- gaseous RuBr3: PBE0-D3(BJ) shortest Ru-Br bond length (center to ligand) 2.303 Å, r_max(Ru–Br), central atom to ligand 2.340 Å, IAO charge on the central Ru 0.81 e, q(Ru) of the central atom from Bader analysis 0.96 e